First-principles data

We ran r²SCAN+rVV10 on a freestanding (001)-oriented HfO2 thin film 6 cation layers thick, cut from the ferroelectric orthorhombic Pca2_1 phase (polar axis c, 1×2 cell, with 2 × (OH⁻ added on the positive face and H⁺ added on the negative face), doped with 1 Al for Hf and 1 interstitial H per 52 Å² cell, dopants in the outermost cation layer at the polarization's positive face) (remark: not checked against measurements) and found that its energy of solution of aluminum from corundum and H2O, forming monoclinic HfO2 is -1.016 eV per Al.